Computed values

r2SCAN predicts that PtNi7 (P-6m2) (+1.5% uniaxial strain along [11-20]) has a mean density of states in a window of roughly ±0.2 eV centred on E_F of 1.520 states/eV per atom, a spin polarisation in the vicinity of the Fermi level of -80.16 % and a maximum site-projected spin moment of 0.774 μB.
mBEEF gives Ta5Mn4Ni (P4/mmm) (at 16 GPa) a mean density of states in a window of roughly ±0.2 eV centred on E_F of 0.549 states/eV per atom.